DFT results

orthorhombic Co1 Ru5 Sc6 (#71)
functional: r2SCAN meta-GGA
calculated energy band gap: 0.0 eV

(010)-oriented monoclinic Cd4 Hg1 Se1 Te4 surface (#8), slab thickness = 6.8 Å
functional: TM
calculated energy band gap: 1.4 eV

(11-20)-oriented trigonal Mo1 O6 Rb1 Te1 surface (#149), slab thickness = 5.3 Å
functional: DFT (PBEsol)
remark: doubtful: the cell's symmetry or starting geometry may have kept it from a lower structure
calculated energy band gap: 0.0 eV

tetragonal Pd4 Si2 Sr1 (#136)
functional: r2SCAN meta-GGA
calculated energy band gap: 0.0 eV

(10-10)-oriented trigonal Cr1 I6 Li1 Rb2 surface (#164), slab thickness = 20.5 Å
functional: DFT (PBEsol)
calculated energy band gap: 1.1 eV

(100)-oriented orthorhombic Al1 O4 W1 surface (#65), slab thickness = 6.3 Å
functional: HSE06 hybrid DFT
calculated energy band gap: 0.0 eV

monoclinic Ba1 O3 Sn1 (#15)
functional: HSE06 hybrid DFT
calculated energy band gap: 4.1 eV
expt.: Ba1 O3 Sn1 (cubic perovskite, Pm-3m): band gap 2.99 eV (single crystal, 297 K, indirect, optical transmission)

(100)-oriented tetragonal Pb1 Se2 Sn1 surface (#129), slab thickness = 8.7 Å
functional: HSE06 hybrid DFT
calculated energy band gap: 1.2 eV